Calculated properties

Crystal & Symmetry & Case & Method & Remark & Result \\
\hline
Eu2CdZn & P4/mmm & at 2 GPa & RPBE & - & calculated band gap 0.00 eV \\
CrPt2CoO4 & C2/m & ε_biax = -0.75% in the (001) plane & SevenNet-0 (machine-learned potential) & doubtful: it relaxed to a cell whose proportions differ from the given one's by over 8% & energy relative to the unstrained structure 0.908 meV/atom; average of the two in-plane principal stresses (tension taken as positive) -1.622 GPa \\
chromium(III) chloride & - & ultrathin sheet & GGA-PBE & - & mean nearest-neighbour distance 2.359 Å; distance between the outermost atomic planes 2.671 Å; cell parameter a 6.061 Å; average Cl-site bond length (2 nearest neighbors) 2.359 Å \\
MnCoB & Pnma & - & GGA-PBEsol & not the ground state & ΔE_f -0.36 eV atom⁻¹ \\
TiNb2N3 & I4/mmm & - & MACE-MPA-0 (machine-learned potential) & without LO-TO splitting & highest optical phonon frequency at Γ 511 cm^-1 \\
NbSiC2 & P63mc & under 4 GPa pressure & r²SCAN & - & total density of states (TDOS) at E_F 0.386 states/eV per atom \\
GeSiCSn & R3m & +1% uniaxial strain parallel to [0001] & GGA-PBEsol & - & volume per atom 18.5 A^3/atom \\
ThCr2Si2-type SrPd2Sb2 & I4/mmm & - & revTPSS & - & electronic density of states near the Fermi level (within about 0.2 eV) 0.368 states/eV per atom \\
hcp hafnium & P63/mmc & - & LDA & - & electronic density of states near the Fermi level (within about 0.2 eV) 0.850 states/eV per atom \\
WSeTe & - & ultrathin sheet, -2.4% in-plane biaxial strain & GGA-PBE & - & calculated band gap 1.30 eV \\
hexagonal InGaO3 & P63/mmc & - & GGA-PBE & - & conduction-band effective mass 0.20 m_e \\
Ta3VO10 & Amm2 & - & GGA-PBE & doubtful & hole effective mass (harmonic mean over directions) 7.369 m_e \\